Zn at the [-111] Σ13 (431) symmetric tilt grain boundary in fcc Cu, areal solute density 1/0.98 nm⁻² by r²SCAN (remark: this method missed its lab check) → segregation energy from a substitutional site in bulk Cu (negative if bound) (most stable site) -0.19 eV